Simulation summary

MACE-MPA-0 (machine-learned potential) run on cubic TiNiCu₂ (space group F4̄3m, cubic) finished: structural energy difference relative to the P4/nmm form = 11.67 meV atom⁻¹
SevenNet-l3i5 (machine-learned potential) run on Cs2SrSe2O8 (space group R-3m) finished: V/N = 18.9 Å3/atom